Simulation summary

a-InGaZnO4, O atom (neighbours Zn at 1.94 Å (which has 5 O), Zn at 2.06 Å (4 O), In at 2.08 Å (5 O), In at 2.17 Å (5 O)), defect-free, melt-quenched sample 1, broadened by 1 eV, energy scale aligned to the experimental peak of ZnO by LAK with a full core hole on r2SCAN geometries (remark: not checked against measurements; a learned potential made the glass) → peak cross-section of the O K-edge absorption (1st of 3 peaks) 0.86 Mb, peak cross-section of the O K-edge absorption (2nd of 3 peaks) 0.75 Mb, peak cross-section of the O K-edge absorption (3rd of 3 peaks) 0.73 Mb